{"formula": "interstitial F at the coincidence interface of IrAl(110) with Ta-terminated WC-type TaN(0001)", "case": "one solute atom per 1.14 nm², matched at 9:16 surface cells, rotated by 5.9°, TaN strained by -0.4% and -4.2%", "xc": "RPBE", "remark": "not checked against measurements; an idealized interface, with no sites tried inside the TaN", "segregation energy from an interstitial site in bulk IrAl (negative if bound) (most stable site) [eV]": -2.37}
{"formula": "N in an interstitial site of the Σ3 (111)[1-10] symmetrical tilt boundary in CsCl-structured IrAl", "case": "energetically preferred interstitial position, 0.62 nm² of boundary area per solute atom", "xc": "DFT-r2SCAN", "remark": "not checked against measurements", "segregation energy from an interstitial site in bulk IrAl (negative if bound) [eV]": -2.29}